Computed values

HSE06 hybrid DFT run on Si dangling bond (backed by two Ge and one O) with added S near the interface of HfO2/SiO2 on Si0.75Ge0.25(001) strained to Si, 0.4 Å into the Si₀.₇₅Ge₀.₂₅ from interface 4, lower (001) face of Si₀.₇₅Ge₀.₂₅ against SiO₂ (remark: one site in one model; the site was built around H, so may be tight; a lower structure may be missing; not checked against measurements) finished: energy gain on capture of a free S atom (positive if bound) without change of the charge state 0 = 3.97 eV, energy gain on capture of a free S atom (positive if bound) without change of the charge state -1 = 4.65 eV, energy released on binding a free S atom when EF lies at the top of the Si₀.₇₅Ge₀.₂₅ valence band = 3.97 eV, S binding energy relative to the gas-phase atom (positive when bound, EF midway between the VBM and CBM of Si₀.₇₅Ge₀.₂₅) = 4.41 eV, S removal energy referenced to the free atom at EF = Ev + Eg of Si₀.₇₅Ge₀.₂₅ (positive if bound) = 4.65 eV
detailed balance with unit sticking on rev-vdW-DF2 run on Ir(111) with adsorbed CO₂ (remark: this method missed its lab check on binding energies) finished: log10 of the rate constant for desorption in s⁻¹ at 200 °C = 12.3, log10 of the rate constant for desorption in s⁻¹ at 300 °C = 12.5, log10 of the rate constant for desorption in s⁻¹ at 400 °C = 12.6
r2SCAN meta-GGA run on NiSi in #62, Ni monovacancy (V_Ni) (remark: this method missed its lab check on diffusion in compounds) finished: defect formation energy (effective), E_f^eff, for the on-stoichiometry crystal at 300 °C = 1.34 eV
CCSD(T)//ωB97X-D3(BJ) run on reaction ZrOCl(g) → ZrO(g) + Cl(g) (remark: not checked against measurements; some of this molecule's thresholds have a large triples correction; a ground state's spin is unsure) finished: ΔE_diss(0 K) = 4.73 eV
DFT (PBEsol) run on a 3-atom Au cluster on bare GaAs(110), unreacted with the surface (remark: the same calculation in r2SCAN+rVV10 missed its lab check) finished: energy of the heaped or upright form less the flat-lying form = 1.66 eV
r²SCAN+rVV10 run on one Ir atom on free-standing pristine monolayer 1T-ZrS2, where it lands, in a periodic sheet of 48 atoms finished: E_HOMO vs. vacuum level on the side with the atom = -5.88 eV, bottom empty electronic level, measured from the vacuum level on the side where the atom sits = -5.56 eV
DD-r²SCAN run on α-quartz SiO₂ in #154, Si-site P (P_Si), total magnetization (μB): 1 for q = 0, 0 for q = -1, metastable minimum for q = -1 (remark: one charge is never the lowest (negative U); such values missed their lab check) finished: Franck–Condon energy EFC in final charge state 0, from the ground-state geometry of initial charge state -1 = 2.12 eV, Huang–Rhys factor S for relaxation in charge state 0 from the geometry of charge state -1 = 41, ħΩ (charge 0, 0/-1 configuration coordinate) = 47 meV, Franck–Condon energy EFC in final charge state -1, from the ground-state geometry of initial charge state 0 = 2.27 eV, Huang–Rhys factor S for relaxation in charge state -1 from the geometry of charge state 0 = 44, ħΩ (charge -1, 0/-1 configuration coordinate) = 47 meV
CCSD(T)//ωB97X-D3(BJ) run on dissociative ionization of gaseous CdS by electron impact to form Cd⁺ + S + 2 e⁻ (remark: not checked against measurements) finished: 0 K thermochemical threshold energy = 9.95 eV